Simulation summary

Task: estimate the r2SCAN with HSE06 band edges result for Ge substituting for C (GeC) in 3C-SiC (space group F-43m) (growth conditions giving the lowest defect formation energy) (remark: further charges may be stable).
Answer: defect formation energy at mid-gap 4.19 eV